Q: What does r2SCAN on HSE06 geometries give for La on Hf's site next to Sc on Hf's site in monoclinic HfO2 (P21/c) (charge -1, spin 1/2, about C1 symmetry, nucleus: O with 1 Sc at 2.04 Å, 1 Hf at 2.07 Å, 1 O at 2.11 Å and 1 La at 2.35 Å, with the most spin) (remark: this charge is never the stable one)?
A: The quadrupole coupling eQVzz/h of ¹⁷O is -7.61 MHz and the net spin on the atom (in its Voronoi cell) is 0.468 electrons.

Task: estimate the r2SCAN+rVV10 result for the hydroxylated MgO(111) surface (13.1 bridging OH per nm²) after substitution of 6.6 OH per nm² with F (surface area of 0.92 nm² per cell).
Answer: mean Bader charge (added F bonded to 3 Mg) -0.92 e and mean F-Mg bond length (added F bonded to 3 Mg) 1.981 Å